Simulation summary

Cd3Mn2Te5 (R-3m, no. 166); PBEsol (remark: not the ground state); cell volume per atom: 25.2 Å³/atom
InGa2AlSb4 (R3m), -3% uniaxial strain along [11-20]; LDA; cell volume per atom: 28.9 Å³/atom